Task: estimate the r2SCAN+rVV10 result for the reaction S-S + CH3OH → S-OCH3 + H-S of one molecule with one S-S bond in non-crystalline GeS$_2$ (at one 2.05 Å bond picked as typical, with the attacked S bonded to 1 S and 1 Ge, and the leaving S to 1 S and 1 Ge at an angle of 101° to the bond, before the molecule comes) (remark: a learned potential made the glass).
Answer: Bader charge on the attacked S atom -0.32 e and Bader effective charge of the departing S atom -0.31 e